Simulation summary

At the DFT-r2SCAN level, Ni16N3 (R-3m) shows a net magnetic moment μ of 0.35 Bohr magnetons per atom.
According to r2SCAN+U, Ag2MnPdF6 (P4/mmm) has a net magnetic moment μ of 0.00 Bohr magnetons per atom.
At the DFT-PBE level, Sr$_{2}$Sc$_{2}$B$_{4}$O$_{11}$ (#2) shows a net magnetic moment μ of 0.00 Bohr magnetons per atom.
According to r2SCAN+U, Ba$_{5}$Co$_{2}$O$_{10}$ (#97) (remark: the magnetic order is undecided) has a net magnetic moment μ of 0.59 Bohr magnetons per atom.
At the DFT-r2SCAN level, Mn$_{3}$Cu$_{4}$Au$_{2}$Al$_{3}$ (#164) shows a net magnetic moment μ of 0.99 Bohr magnetons per atom.
According to DFT-r2SCAN, NaTl$_{2}$IrF$_{6}$ (#225) has a net magnetic moment μ of 0.00 Bohr magnetons per atom.
According to DFT-PBE, YNiAl$_{5}$Si (#160) has a net magnetic moment μ of 0.00 Bohr magnetons per atom.
According to r2SCAN+rVV10, CsAgBrCl$_{2}$ (#139) has a net magnetic moment μ of 0.00 Bohr magnetons per atom.
At the DFT-HSE06 level, MgMn2As2 (P-3m1) shows a net magnetic moment μ of 0.00 Bohr magnetons per atom.
At the r2SCAN+U level, Rb$_{2}$LiVF$_{6}$ (#225) (remark: the magnetic order is undecided) shows a net magnetic moment μ of 0.20 Bohr magnetons per atom.
At the r2SCAN+U level, MnReF6 (I4/m) shows a net magnetic moment μ of 0.25 Bohr magnetons per atom.
At the DFT-r2SCAN level, NiAs-type nickel(II) telluride (#194) (remark: the magnetic order is undecided) shows a net magnetic moment μ of 0.00 Bohr magnetons per atom.